{"compound": "β1-Cu3Al", "space_group": "Fm-3m", "system": "Hf substituting for Al, 1 in 8", "method": "DFT (PBEsol)", "N(E) within ~0.4 eV of EF [states/eV per atom]": 0.325}
{"compound": "La2RhNi3Si4", "space_group": "No. 115", "system": "neutral Si vacancy (VSi) (site 1 of 3), 30-atom host supercell", "method": "DFT (r2SCAN)", "N(E) within ~0.4 eV of EF [states/eV per atom]": 0.592}